interstitial fluorine near the interface between amorphous Al₂O₃ and the underlying amorphous InGaZn₄O₇ (0.3 Å into the amorphous Al2O3 from interface 1, bonded to 2 Al at charge +3, bonded to 1 Al + 1 Zn at charge -1, Fermi level at the VBM of amorphous InGaZn4O7, against F2 molecules) was studied in HISS (remark: one site in one model; includes a wider rearrangement of the stack; the defect moves or rebonds away from this site; not converged with the cell's size; its depth differs with its charge; not checked against measurements), where its formation energy for a defect charge of +3 equals -4.63 eV.

the gas-phase abstraction ScCp2Cl + SiCl3 → ScCp2 + SiCl4 was studied in ωB97X-D3(BJ), where its entropy of reaction at 298 K and 1 bar equals -18.2 J/(mol K) and its zero-point energy correction to the reaction enthalpy equals -5.4 kJ mol⁻¹.

A Zn atom (bonded to 4 O; 2.78 Å from the defect) at interstitial H (charge +1; as a hydroxyl; nearest metals In at 2.6 Å, In at 2.7 Å, In at 2.7 Å, Zn at 2.8 Å and In at 2.9 Å) in amorphous oxide of In and Zn in the atomic ratio 2:1 was studied in r²SCAN (remark: such values missed their lab check; a learned potential made the glass; includes a lasting rearrangement of the glass), where its ⁶⁷Zn quadrupolar coupling constant C_Q equals -29.8 MHz and its η (EFG) equals 0.76.

Sn on Si's site next to Te on Si's site in diamond cubic Si [Fd-3m] (net spin 1 μB at charge +1 and 0 μB at charge 0) was studied in HISS (remark: depends on the cell's size; this method missed its lab check), where its charge-state transition level (0/+1) referenced to the VBM equals 1.32 eV and its charge-state transition level (0/+1) under the CBM equals 0.10 eV.

Within r2SCAN+rVV10, initially unpassivated rhodium (111) surface with fluorine adsorbed to an areal density of 4.0 atoms/nm² (0.75 nm² cell) (remark: from a provisional projection; r2SCAN+rVV10's magnetism here may be an artefact) is found to have an ICOHP averaged over the bonds from added F in a face-centred cubic (fcc) hollow to its 3 Rh neighbours of -1.34 eV and a mean ICOBI bond order of the F–Rh bonds of an fcc-site F adatom bonded to 3 Rh of 0.16.

Within RPBE//rev-vdW-DF2, H₂O adsorbed on Mo(321) with a precoverage of 3.6 N(CH₃)₂ nm⁻² (1.11 nm² cell) (remark: the same calculation in rev-vdW-DF2 missed its lab check on clean surfaces) is found to have a surface binding energy of the adsorbate, Eb (negative if bound) of 0.08 eV and a ΔΔE_ads vs. clean surface (positive = weaker binding) of 0.55 eV.

The etch step (*Ge)(*GeH)GeH2 + H(g) → (*GeH)GeH3 + *Ge• (H• breaking the Ge-Ge back bond; once the site has reacted with 1 H2) on Ge(110) with one H on each top Ge atom (1.36 nm² cell) was studied in r2SCAN+rVV10 (remark: this method missed its lab check on barriers; no saddle was found; semilocal DFT tends to lower or remove radicals' barriers), where its activation energy from the initial state equals 0.00 eV.

A defect pair of F incorporated on the O sublattice and the F interstitial in monoclinic ZrO₂ [#14] (charge +1, spin 1/2, on the O site with 3 Zr at a mean 2.09 Å, about C1 symmetry, nucleus: Zr with 7 O at 2.06 to 2.27 Å, 2.16 Å from the atom with the most spin) was studied in r2SCAN on HSE06 geometries (remark: the isotropic part is numerically unsure by about 3 MHz; the isotropic part lacks core polarization; in a test radical the isotropic part was over 25% off the all-electron value), where its a_iso(⁹¹Zr) equals 9.80 MHz.